DFT results

Q: What does r2SCAN give for Sr₄Ga₆O₁₂S (I4̄3m, #217) (+2.25% biaxial strain parallel to (001), zero out-of-plane strain)?
A: The calculated VBM–CBM gap is 2.75 eV.

Q: What does rev-vdW-DF2 give for Sc₂In₄Te₃S₅ (Pm, #6) (under +1.5% shear between [100] and [010])?
A: The calculated VBM–CBM gap is 0.00 eV.